Computed values

Crystal  Symmetry  Functional  Magnetization M [Bohr magnetons per atom]
Mg5Hg3  P6_3/mcm  r2SCAN  0.00